First-principles data

## BaSrLaHfO6 (Cm, #8)
HSEsol results
remark: doubtful: a missing or small moment may come from starting with too little spin, or none
calculated band gap: 0.00 eV

## NaLi2S9 (Imm2)
HSE06 results
formation energy: -0.41 eV per atom

## Zn5Cu4 (I4/mmm, #139), pressurized to 16 GPa
r²SCAN+D3(BJ) results
calculated band gap: 0.00 eV

## PbZn3Se3Te (P3m1, #156), lattice parameters set to CdZn3Se3Te values
PBEsol results
lowest optical phonon at the zone centre (negative if imaginary): -25.53 cm⁻¹

## Ge4SSeTe2 (R3m, #160), pressurized to 4.5 GPa
PET-MAD-S 1.6 (machine-learned potential) results
lowest optical phonon at the zone centre (negative if imaginary): 59.28 cm⁻¹

## AlGa3N3As (Cm, #8)
PBEsol results
density of states within about 0.4 eV of the Fermi level: 0.071 states/eV per atom
highest zone-centre vibration of the computed cell: 604.9 cm⁻¹
energy of mixing from Ga4N3As and Al4N3As in the Cm structure: -5.687 meV/atom

## Pd2InAl (P4/mmm, #123)
HISS results
remark: without LO-TO splitting
highest zone-center phonon: 280 cm⁻¹

## MnTe2 (P-3m1, #164), lattice parameters set to VTe2 values
HISS results
largest spin moment on one atom: 4.136 μB
experimental value: unstrained MnTe2 (pyrite, Pa-3): ordered moment 5 μB (for Mn)

## Zr2CrAu (Fm-3m), on the lattice of Zr2MoAu
HSE06 results
magnetic moment: 0.67 μB per atom

## BaGaSi (P-6m2, #187), lattice parameters set to BaCuSi values
PBEsol results
resistivity times mean free path, ρλ (in the basal plane): 15.52 10⁻¹⁶ Ω m²
resistivity times mean free path, ρλ (along c): 45.13 10⁻¹⁶ Ω m²

## Rb2V2Br5Cl (Amm2, #38)
LDA results
remark: not the ground state; doubtful: it includes the strain energy of another functional's geometry
energy of mixing from RbVBr3 and RbVCl3 in the P63/mmc structure: 9.829 meV/atom

## Li6AsP (P-6m2, #187)
HSE12s results
calculated smallest direct gap: 2.744 eV